* diamond (carbon), substitutional nickel, charge -2, spin 1, about C3v symmetry, nucleus: Ni with 4 C at 1.77 to 1.78 Å, part of the defect and with the most spin: PBEsol on HSE06 geometries (remark: not checked against measurements) nickel-61 quadrupolar coupling constant C_Q -72.7 MHz
* rutile TiO2 in P42/mnm, Ni on Ti's site, charge -2, spin 1, about D2h symmetry, nucleus: Ni with 6 O at 2.04 to 2.05 Å, part of the defect and with the most spin: DD-PBE0 on HSE06 geometries (remark: not checked against measurements) nickel-61 quadrupolar coupling constant C_Q 5.60 MHz
* monoclinic zirconium dioxide, nickel-for-zirconium substitution, charge 0, spin 1, about C1 symmetry, nucleus: Ni with 6 O at 1.86 to 2.18 Å, part of the defect and with the most spin: r2SCAN on HSE06 geometries (remark: not checked against measurements; a lower, rearranged state exists) nickel-61 quadrupolar coupling constant C_Q -25.1 MHz
* diamond cubic silicon, substitutional boron neighboring a nickel interstitial defect, charge 0, spin 1/2, about Cs symmetry, nucleus: Ni with 1 B at 2.10 Å and 7 Si at 2.44 to 2.77 Å, part of the defect and with the most spin: PBEsol on HSE06 geometries (remark: not checked against measurements; another electronic state than HSE06's) nickel-61 quadrupolar coupling constant C_Q -2.27 MHz